DFT results

formula, case, functional, remark, result
"loss of one F atom from adsorbed SiF3N(CH3)2 to the surface, forming SiF2N(CH3)2* and F*, on Si-terminated TiSi2 (C54) (111)", -, harmonic transition-state theory on RPBE//rev-vdW-DF2, the saddle is mainly another motion than the bond's breaking, "log10 of the site-normalized backward rate constant in s⁻¹ at unit coverages, 300 °C 0.9; log10 of the probability of reaction per surface impingement from the gas at 300 °C -17.8"
MoO2I2(ads) → MoO2I(ads) + I(ads) on the Mo(110) surface, -, harmonic transition-state theory on RPBE//rev-vdW-DF2, a bond is so stretched that an adsorbate may be little more than its pieces; it probably has a faster way to split, "log10 of the site-normalized backward rate constant in s⁻¹ at unit coverages, 300 °C 6.3"
the reaction SiClI3* → SiClI2* + I* on Ni-terminated δ-Ni2Si(100) (axes b < a < c), -, harmonic transition-state theory on optB88-vdW//rev-vdW-DF2, "the same calculation in rev-vdW-DF2 missed its lab check on barriers; a bond is so stretched that an adsorbate may be little more than its pieces; the saddle has no imaginary mode on a rigid slab; the barrier may be too low, as DFT didn't follow the whole path; the saddle is mainly another motion than the bond's breaking", "log10 of the site-normalized backward rate constant in s⁻¹ at unit coverages, 300 °C -5.6"
CH3CH(CH3)CH3_ad → CH3CH(CH2)CH3_ad + H_ad on Al-terminated γ-TiAl (110), -, harmonic transition-state theory on optB88-vdW//rev-vdW-DF2, the same calculation in rev-vdW-DF2 missed its lab check on barriers; a lower minimum than the products' lies just after the saddle, "log10 of the site-normalized backward rate constant in s⁻¹ at unit coverages, 300 °C 1.1"
elementary step MoO2Cl2* + SiI3* → MoO2Cl* + SiClI3* on Si-terminated tetragonal MoSi2(112), -, harmonic transition-state theory on optB88-vdW//rev-vdW-DF2, "the same calculation in rev-vdW-DF2 missed its lab check on barriers; the surface itself rearranges; an adsorbate has partly split; close to its periodic image, so may depend on the cell's size; only an estimate, as no saddle converged", "log10 of the site-normalized backward rate constant in s⁻¹ at unit coverages, 300 °C -4.1"
CpH(ads) → Cp(ads) + H(ads) on Al-terminated Al3Ti(110), -, harmonic transition-state theory on rev-vdW-DF2, this method missed its lab check on barriers; a lower minimum than the products' lies just after the saddle, "log10 of the site-normalized backward rate constant in s⁻¹ at unit coverages, 300 °C 6.2"
reaction Ru(EtCp)(dmpd)* + H* → Ru(dmpd)* + EtCpH* on Ru(0001), "EtCpH: 1-ethylcyclopentadiene, dmpd: 2,4-dimethylpentadienyl", harmonic transition-state theory on rev-vdW-DF2, "this method missed its lab check on barriers; the path may rise further; only an estimate, as no saddle converged", "log10 of the site-normalized backward rate constant in s⁻¹ at unit coverages, 300 °C -9.1"
elementary step AlH(CH3)2* → Al(CH3)2* + H* at the Al/Ir-terminated (110) surface of IrAl, -, harmonic transition-state theory on optB88-vdW//rev-vdW-DF2, the same calculation in rev-vdW-DF2 missed its lab check on barriers; it probably has a faster way to split, "log10 of the site-normalized backward rate constant in s⁻¹ at unit coverages, 300 °C 11.8; log10 of the probability of reaction per surface impingement from the gas at 300 °C 0.0"
reaction Al(hfac)I2* → AlI2* + hfac* on Al-terminated θ-CuAl2(001), hfac: hexafluoroacetylacetonate, harmonic transition-state theory on rev-vdW-DF2, this method missed its lab check on barriers; the surface itself rearranges, "log10 of the site-normalized backward rate constant in s⁻¹ at unit coverages, 300 °C 5.2"
Al(C2H5)2* + RhCl3* -> Al(C2H5)2Cl* + RhCl2* on Al/Rh-terminated RhAl (110), -, harmonic transition-state theory on RPBE//rev-vdW-DF2, "no saddle, as the path falls straight to the products", "log10 of the site-normalized backward rate constant in s⁻¹ at unit coverages, 300 °C 4.7"
surface decomposition of CHNH2* to CHNH* + H* on the Si termination of tetragonal-phase WSi2(112), -, harmonic transition-state theory on rev-vdW-DF2, this method missed its lab check on barriers, "log10 of the site-normalized backward rate constant in s⁻¹ at unit coverages, 300 °C 3.3"
dissociation of SiHOCH(CH2N(CH3)2)(CH3)* into dmap* and SiH* on Ni/Si-terminated NiSi(111), dmap: 1-dimethylamino-2-propoxide, harmonic transition-state theory on rev-vdW-DF2, "this method missed its lab check on barriers; the saddle has no imaginary mode on a rigid slab; the barrier may be too low, as DFT didn't follow the whole path", "log10 of the site-normalized backward rate constant in s⁻¹ at unit coverages, 300 °C 3.5"
SiH4(a) + I(a) → SiH3(a) + HI(a) on TaSi2(10-12) (Si-terminated), -, harmonic transition-state theory on RPBE//rev-vdW-DF2, "the barrier may be far too high, as the path may not begin at the reactant's lowest pose", "log10 of the site-normalized backward rate constant in s⁻¹ at unit coverages, 300 °C 8.5"
fragmentation of surface-bound Mo(NH)Br4 into surface-bound MoBr4 and NH on the (001) face of beta-Mo2N terminated by molybdenum and nitrogen, -, harmonic transition-state theory on r2SCAN+rVV10//rev-vdW-DF2, the same calculation in rev-vdW-DF2 missed its lab check on barriers; may include the slab's own magnetism; further bonds break past the saddle, "log10 of the site-normalized backward rate constant in s⁻¹ at unit coverages, 300 °C -3.6"
O2* dissociation to 2 O* on Rh(111) pre-covered with 11.9 O atoms/nm², 1.01 nm² of surface per periodic cell, harmonic transition-state theory on RPBE//rev-vdW-DF2, -, "log10 of the site-normalized backward rate constant in s⁻¹ at unit coverages, 300 °C -2.6"
the reaction SiH3OC(CH3)(CHC(CH3)(O))* → SiH2OC(CH3)(CHC(CH3)(O))* + H* on Ir(211), -, harmonic transition-state theory on r2SCAN+rVV10//rev-vdW-DF2, the same calculation in rev-vdW-DF2 missed its lab check on barriers; a pose with a barely broken bond is lower; it probably has a faster way to split; the saddle is mainly another motion than the bond's breaking, "log10 of the site-normalized backward rate constant in s⁻¹ at unit coverages, 300 °C -5.6"